Crystal  System  Functional  Remark  Result
O interstitial in amorphous In-Ga-Zn-O (In:Ga:Zn = 2:1:1)  at a site where it rests at charge 0 as a peroxide ion, with O bonded to Zn at 2.09 Å, Zn at 2.13 Å, In at 2.36 Å, and O bonded to Ga at 1.95 Å, Zn at 2.08 Å, In at 2.36 Å, Fermi level at the conduction band minimum, against ½O2  r2SCAN  a learned potential made the glass; not checked against measurements, and a related check on crystals missed; a single hole may be bound too weakly; one site in one model; includes a lasting rearrangement of the glass  energy required to form the defect in charge state -1 0.19 eV
gaseous AlH(NEtMe)⁻  anion of: (ethylmethylamido)hydridoaluminium  ωB97M-V//ωB97X-D3(BJ)  -  multiplicity of the most stable spin state 1
cyclo[CCHCHCH(O)CHCH]* + * → cyclo[CCCHCH(O)CHCH]* + H* over Ru(10-15)  -  RPBE//rev-vdW-DF2  -  barrier height from the adsorbed reactant to the transition state 0.88 eV
one Mg atom filling a single Al vacancy 4.9 Å beneath the Al/Sc-terminated (111) facet of Al3Sc  -  BEEF-vdW on rescaled rev-vdW-DF2 geometries  the same calculation in rev-vdW-DF2 missed its lab check on pure metals  substitution energy of Mg for Al relative to bulk Mg and bulk Al 0.60 eV
gaseous MoCl(NCMe)2⁺  quintet, cation of: bis(acetonitrile)chloromolybdenum  ωB97X-D3(BJ)  -  Mo–Cl distance 2.272 angstrom; shortest Mo–N bond length (central atom to ligand) 2.087 angstrom; longest Mo(center)–N(ligand) distance 2.159 angstrom; smallest ∠(Cl–Mo–N) 110 °; widest Cl–Mo–N angle 158 °; N–Mo–N angle 92 °
CCC(a) → C2(a) + C(a) on the iridium (211) surface  -  rev-vdW-DF2  the barrier may be too low, as DFT didn't follow the whole path  stretched C–C distance of the dissociating bond in the transition state 1.96 angstrom; magnitude of the TS imaginary frequency with the slab atoms held fixed 43 cm-1; net adsorbate charge at the transition state from Bader analysis -0.99 e; ΔE_ZPE‡ for the forward reaction -0.05 eV
a-Ta2O5  reaction Ta-O + H2 → Ta-H + H-O of one molecule with one Ta-O bond, at one 1.98 Å bond picked for a low transition state and for a low product, with the attacked Ta bonded to 5 O, and the leaving O to 2 Ta at an angle of 105° to the bond, with the molecule beside it, before it reacts  r2SCAN+rVV10  a learned potential made the glass  Ta–O distance (attacked atom to leaving atom) 1.98 angstrom; internuclear distance r between the target tantalum and the molecule's hydrogen atom that attacks it 3.85 angstrom; d(H_attacking–H_transferred) 0.75 angstrom; distance between the leaving O and the transferred H 2.35 angstrom
CH2C(a) → CHC(a) + H(a) on NiAl(110)-Al/Ni  -  harmonic transition-state theory on optB88-vdW//rev-vdW-DF2  the same calculation in rev-vdW-DF2 missed its lab check on barriers  log10 of the rate constant of the forward reaction in s⁻¹ at 200 °C 4.2; log10 of the rate constant of the forward reaction in s⁻¹ at 300 °C 5.7; log10 of the rate constant of the forward reaction in s⁻¹ at 400 °C 6.7; log10 of the site-normalized backward rate constant in s⁻¹ at unit coverages, 300 °C 6.5
the gas-phase reaction Al(CH3O)(CH3)2 → Al(CH3)2 + CH3O  -  a collision-limit estimate on CCSD(T)//PBE0-D3(BJ) with Lindemann falloff  not checked against measurements  log10 of an upper bound on the rate constant in s⁻¹ at 300 °C, in 100 Pa of N2 -26.8
SiO2 on Si(110)  O atom (bonded to 2 Si at 1.63 to 1.64 Å with an angle of 121°; 2.8 Å from the defect's centre; 2.1 Å into the amorphous SiO2 from the interface) at an O vacancy (charge 0; 2.5 Å into the amorphous SiO2 from the interface) in a stack  r2SCAN ΔSCF on HSE06 geometries  atoms' shifts narrowly missed their lab check; one small model of the interface  O 1s chemical shift relative to the same atom in the absence of the defect -0.38 eV
amorphous Al2O3 with 7.2 OH per nm²  B atom (bonded to 3 C, and to O of the surface) of intact adsorbed BMe3, coverage 0.90 per nm²  HSE06 ΔSCF on r2SCAN+rVV10 geometries  not checked against measurements; one small patch, and a learned potential made the glass; the surface is metastable, as it has a lower form  core-level B 1s binding-energy shift (relative to B bonded to 3 C in gaseous BMe3) -2.16 eV
polar o-ZrO2 co-doped with cation-site Ga (6.25%) and anion-site F (3.12%)  zero external stress, one special quasi-random Zr30Ga2O62F2 cell, domain-wall-free switching with interchange of the spacer and polar layers  r2SCAN+rVV10  -  transition-state cell volume normalised by the number of cation sites 34.03 Å^3; calculated band gap (at the transition state) 4.5 eV
gas-phase dissociative electron attachment e⁻ + MoCp2Cl2 → MoCpCl2⁻ + Cp  -  ωB97M-V//ωB97X-D3(BJ)  not checked against measurements  0 K thermochemical threshold energy 0.76 eV
clean (001)-oriented C54 TiSi2 surface  surface Si atom (bonded to H, 2 Si and 4 Ti; level with the adsorbate-free surface's top heavy atom) beside reacted GeH4 (split into GeH3 (on Si and Ti) and H (on Si and Ti)), surface coverage 0.64 nm⁻²  r2SCAN ΔSCF on r2SCAN+rVV10 geometries  its lab check passed, but had no case like this; the thin slab distorts; the surface is metastable, as it has a lower form; other products may be lower  EB(Si 2p3/2) (EF = 0, calibrated to one experimental line) 99.49 eV; Si 2p3/2 binding energy shift relative to the substrate peak 0.51 eV; Si 2p3/2 core-level shift excluding final-state screening, relative to the same line of the substrate 0.59 eV; screening component of the substrate-referenced silicon 2p3/2 binding-energy shift -0.08 eV
electron-impact fragmentation of SnHF gas into the cation SnH⁺ and the atomic anion F⁻  -  PBE0-D3(BJ)//ωB97X-D3(BJ)  not checked against measurements  0 K thermochemical threshold energy 8.94 eV
amorphous In-Ga-Zn oxide (In:Ga:Zn = 1:2:1)  O atom (bonded to 3 In and 1 Ga; 2.60 Å from the defect) at an O vacancy holding two H (charge 0; as two H on metals; the missing O was bonded to 3 In; nearest metals In at 2.1 Å, In at 2.1 Å, In at 2.1 Å, Ga at 3.2 Å and Zn at 3.7 Å)  HSE06 on r2SCAN geometries  such values missed their lab check; a learned potential made the glass  ¹⁷O quadrupole coupling constant (C_Q) -2.47 MHz
Se-site As in free-standing 2H-WSe2 single layer  -  rev-vdW-DF2  depends on the cell's size; a carrier spreads over the cell; not checked against measurements  formation energy in the 0 charge state from solid As and solid Se 1.62 eV
Au(001)/P4mm-BaTiO3(001)/Au(001) junction in short circuit  17 cation planes thick, ending in BaO, fcc Au strained to fit the film, abrupt single-domain model, planes counted from the interface that the polarization points away from  r2SCAN+rVV10  not checked against measurements  polar cation–anion off-centring along the film normal in cation layer 7 0.10 angstrom; polar cation–anion off-centring along the film normal in cation layer 8 0.11 angstrom; polar cation–anion off-centring along the film normal in cation layer 9 0.09 angstrom; polar cation–anion off-centring along the film normal in cation layer 10 0.11 angstrom; polar cation–anion off-centring along the film normal in cation layer 11 0.09 angstrom; polar cation–anion off-centring along the film normal in cation layer 12 0.11 angstrom
Hf0.5Zr0.5O2:Ga (Pca2₁, 6.25% cation-site substitution, 1.56% of O sites vacant for charge balance)  (111) film with εxx = εyy = +2% in the film plane, one Hf15Zr15Ga2O63 SQS supercell, homogeneous reversal via space group Pbcm, O atoms traversing the cation planes  r2SCAN  the same calculation in r2SCAN+rVV10 missed its lab check; real films switch at far lower fields  intrinsic coercive field from the maximum slope of the switching path, forward 17.0 MV/cm; intrinsic coercive field for backward switching, from the steepest slope of the energy path 15.6 MV/cm
α-GaN  F in an interstitial position (F_{i}), charge -1, atom: N with 4 Ga at 1.91 to 2.00 Å and 1 F at 2.43 Å, 2.4 Å from the defect  PBEsol ΔSCF on r2SCAN geometries  such values missed their lab check  N 1s core-level binding energy shift from the defect-free crystal -0.76 eV
the gas-phase dissociative ionization e⁻ + P(OEt) → P + OEt⁺ (rearranged) + 2 e⁻  -  ωB97M-V//ωB97X-D3(BJ)  not checked against measurements  0 K thermochemical threshold energy 9.58 eV
Si(001)-(2×1) with no spectator adsorbates around the reaction site  reaction PH2* → PH* + H* (decomposition of an adsorbed fragment; the group's H moves to a surface Si atom that is two bonds from its site, and its P atom bonds to a surface Si atom that is two bonds from its site) at the two atoms of one dimer (Ge-PH2 and Ge-H), slab model with a 2.36 nm² lateral cell  r2SCAN+rVV10  this method missed its lab check on barriers; a bare dimer is flat rather than buckled in some state  Ea 0.85 eV; reverse reaction barrier 1.31 eV
reaction 2 NH* → NH2* + N* on Mo/N-terminated β-Mo2N(001)  -  r2SCAN+rVV10//rev-vdW-DF2  the same calculation in rev-vdW-DF2 missed its lab check; a much lower path may exist  Ea relative to separately adsorbed reactants 1.95 eV
amorphous SiO2 surface bearing 4.1 OH groups per nm²  reaction [C5H13O2Si]* + Mo(CO)6 → [C5H13O2Si]Mo(CO)5* + CO at a full inhibitor layer of trimethoxy(propyl)silane (bound by Si(nPr)(OMe)3 + H* → SiC5H13O2* + CH4O; 2.8 per nm²), 1.45 nm² supercell, gas pressure 10 Pa  transition-state theory on rev-vdW-DF2//r2SCAN+rVV10  not checked against measurements; one patch of a glass that a learned potential made; the slab has a lower form; with estimated vibrations  log10 of the net rate per site in s⁻¹ at 150 °C, ignoring competing reactions -16.4; log10 of the net rate per site in s⁻¹ at 250 °C, ignoring competing reactions -13.3; log10 of the net rate per site in s⁻¹ at 350 °C, ignoring competing reactions -11.2